First-principles data

According to r²SCAN, Y2AsS in No. 166 has a ρ of 5.16 g/cm^3, an E_compound − E_competing phases of 2 meV/atom and a total DOS at the Fermi energy of 0.30 per eV per atom.